* Cs2HgInBr6 [P4/mmm, no. 123]: SevenNet-l3i5 (machine-learned potential) shear modulus (Hill average) 8.54 GPa, Young's modulus (Hill average) 22.50 GPa, elastic constant C11 39.25 GPa, elastic constant C12 14.03 GPa, elastic constant C13 11.27 GPa, elastic constant C33 33.94 GPa
* BaAlGe [P-6m2]: LDA density of states within about 0.2 eV of the Fermi level 0.577 states/eV per atom, mean Fermi velocity 4.223 10⁵ m/s
* Mg4HfSiO8 [C2/m, no. 12], -2% axial strain in the [010] direction: SCAN calculated smallest direct gap 4.041 eV
* Mg3Zn2O5 [R-3m, no. 166]: r2SCAN (remark: doubtful: it includes the strain energy of another functional's geometry) formation energy -2.39 eV/atom
* δ-hafnium nitride, under 3 GPa: SCAN density of states within about 0.2 eV of the Fermi level 0.288 states/eV per atom, mean Fermi velocity 11.44 10⁵ m/s
* Co2FeAl [Cmcm]: PET-OMat-S (machine-learned potential) bulk modulus 182 GPa
* Ga3AsSb2 [Imm2, no. 44], -2.4% axial strain in the [100] direction: TPSS calculated band gap 0.00 eV
* strontium zirconate [Cmcm, no. 63]: PBE (remark: doubtful: it includes the strain energy of another functional's geometry) formation energy -3.25 eV/atom [lab value: SrZrO3 (Pnma): formation enthalpy = -1767.3 kJ/mol (298 K)]